Simulation summary

1. isolated Ta adatom at a close-packed step edge of Al(100): r²SCAN+rVV10 (remark: this method missed its lab check on metal adatoms; the adatom is metastable, as it's lower once it enters or rearranges the surface) adsorption energy at the step's foot, from the free atom (negative if bound) -5.695 eV
2. CuCl2(001), reaction Cu* + 2 Cl* + 2 iPrOH(g) → Cu vacancy + Cu(OiPr)2(g) + 2 HCl(g) at a top Cu atom (originally bonded to 4 Cl), 1.67 nm² cell: RPBE//r²SCAN+rVV10 (remark: r2SCAN+rVV10 missed its lab check on which materials etch; a lower magnetic state may exist; its electronic state is in doubt) overall reaction energy per atom removed 2.64 eV